DFT results

Q: What does r2SCAN meta-GGA give for the (10-10) surface of C14 zirconium dialuminide (#194) (13.7 Å thin film)?
A: The mean distance to the nearest neighbour is 2.749 Å, the distance between the film's outermost nuclei is 12.59 Å and the shortest distance between two atoms is 2.481 Å.

Task: estimate the DFT (PBE) result for the (11-20) surface of Sr₂F₃Cl (#160) (6.3 Å thin film).
Answer: mean distance to the nearest neighbour 2.453 Å, distance between the film's outermost nuclei 4.737 Å and shortest distance between two atoms 2.312 Å

Q: What does DFT (PBE) give for the (001) surface of rock-salt TlBr (Fm-3m) (6.8 Å film)?
A: The mean distance to the nearest neighbour is 3.128 Å, the distance between the film's outermost nuclei is 3.291 Å and the shortest distance between two atoms is 3.128 Å.

Task: estimate the DFT (PBEsol) result for the (010) surface of ordered NbAs₀.₅P₀.₅ (#44) (5.1 Å thin film).
Answer: mean distance to the nearest neighbour 2.497 Å, distance between the film's outermost nuclei 3.398 Å and shortest distance between two atoms 2.444 Å

Task: estimate the DFT (PBE) result for the (10-10) surface of α-manganese telluride (3.7 Å thin film) (remark: not the ground state).
Answer: mean distance to the nearest neighbour 2.829 Å, distance between the film's outermost nuclei 2.312 Å and shortest distance between two atoms 2.829 Å

Task: estimate the DFT (PBEsol) result for the (010) surface of ordered ZnS₀.₈Se₀.₂ (#8) (5.7 Å thin film).
Answer: mean distance to the nearest neighbour 2.281 Å, distance between the film's outermost nuclei 4.311 Å and shortest distance between two atoms 2.244 Å

Q: What does r2SCAN meta-GGA give for the (010) surface of CdBiS2Br (C2/m) (6.0 Å film)?
A: The mean distance to the nearest neighbour is 2.609 Å, the distance between the film's outermost nuclei is 4.157 Å and the shortest distance between two atoms is 2.437 Å.

Q: What does r2SCAN meta-GGA give for the (001) surface of B1 lead sulfide (8.9 Å thin film)?
A: The mean distance to the nearest neighbour is 2.878 Å, the distance between the film's outermost nuclei is 5.774 Å and the shortest distance between two atoms is 2.869 Å.